First-principles data

gaseous AsH(hmds), name: (bis(trimethylsilyl)amido)hydridoarsenic by ωB97M-V//ωB97X-D3(BJ) (remark: not checked against measurements) → electron affinity (adiabatic) 1.33 eV
gaseous RhCp(NCMe), name: (acetonitrile)(cyclopentadienyl)rhodium by B2GP-PLYP-D3(BJ)//ωB97X-D3(BJ) (remark: not checked against measurements; the ion may have a lower form) → electron affinity (adiabatic) 0.97 eV
gaseous SnCl4(PH3), name: tetrachloro(phosphine)tin by B2GP-PLYP-D3(BJ)//ωB97X-D3(BJ) (remark: not checked against measurements) → AEA (anion consists of loosely bound fragments) 2.43 eV, VDE (anion optimizes to a loose complex of fragments) 3.69 eV
gaseous Cr(CO)4(PMe3), name: tetracarbonyl(trimethylphosphine)chromium by ωB97M-V//ωB97X-D3(BJ) (remark: not checked against measurements) → electron affinity (adiabatic) 1.34 eV, first VDE of the corresponding monoanion 1.79 eV
gaseous TePh2, name: diphenyltellurium by PBE0-D3(BJ)//ωB97X-D3(BJ) (remark: not checked against measurements; the ion is at best metastable) → electron affinity (adiabatic) 0.04 eV, first VDE of the corresponding monoanion 1.45 eV
gaseous MnCp(C2H4)(CO)2, name: dicarbonyl(cyclopentadienyl)(ethylene)manganese by B2GP-PLYP-D3(BJ)//ωB97X-D3(BJ) (remark: not checked against measurements; the double hybrid and the other functionals disagree; spin-contaminated) → AEA (anion consists of loosely bound fragments) -1.21 eV
gaseous MoCl3(NCMe), name: (acetonitrile)trichloromolybdenum by r2SCAN-D4//ωB97X-D3(BJ) (remark: not checked against measurements; the ion may have a lower form) → adiabatic electron affinity including structural rearrangement of the anion 2.57 eV
gaseous Cu(Me-amd)2, name: bis(N,N'-dimethylacetamidinato)copper by r2SCAN-D4//ωB97X-D3(BJ) (remark: not checked against measurements; the double hybrid and the other functionals disagree) → adiabatic electron affinity including structural rearrangement of the anion 1.78 eV
gaseous PtHMe, name: hydrido(methyl)platinum by ωB97M-V//ωB97X-D3(BJ) (remark: not checked against measurements) → electron affinity (adiabatic) 0.93 eV
gaseous Cu(acac)(py), name: (acetylacetonato)(pyridine)copper by PBE0-D3(BJ)//ωB97X-D3(BJ) (remark: not checked against measurements) → electron affinity (adiabatic) 0.45 eV, first VDE of the corresponding monoanion 0.61 eV